Calculated properties

Task: estimate the DFT-PBEsol result for ZrTi2VSi4 (Pmm2) (external pressure of 4 GPa).
Answer: maximum distance from Zr to its first-shell neighbors 2.981 Å and volumetric strain -2.857 %

Task: estimate the DFT-PBEsol result for YScAlN3 (Imm2) (under uniaxial strain of -1.2% in the [001] direction).
Answer: calculated direct gap E_g,dir 1.062 eV

Task: estimate the DFT-HSE06 result for a 2D sheet of GaTe (gallium(II) telluride) (uniaxially strained in-plane by +3%, normal to a shortest lattice vector).
Answer: ionization potential (IP) 5.68 eV

Q: What does DFT-PBE give for Ge3Si (Cm) (+6.75% shear strain between [001] and [010])?
A: The total energy per atom referenced to zero strain is 19.64 meV atom⁻¹ and the shearing stress is 4.063 GPa.